Compound & Space group & System & Theory & Result \\
\hline
tetragonal molybdenum antimonide (Mo5Sb4) & No. 87 & point defect Pb(Sb), substitution level 1/12 & HSE06 & density of states within about 0.4 eV of the Fermi level 0.425 states/eV per atom \\
MgYNiCu & F-43m & (110) surface, 11.4 Å film & HSE06 & density of states within about 0.2 eV of the Fermi level 0.562 states/eV per atom \\
tetragonal intermetallic ZrTiPd & No. 123 & - & PET-OMAD-S (machine-learned potential) & bulk modulus 130 GPa \\
AlB2 & P6/mmm & Mn substituting for Al, 1 in 24 & r2SCAN+rVV10 & density of states within about 0.4 eV of the Fermi level 0.122 states/eV per atom; spin polarisation near the Fermi level 3.17 %; net spin moment of the cell 2.877 μB; largest spin moment on one atom 3.148 μB \\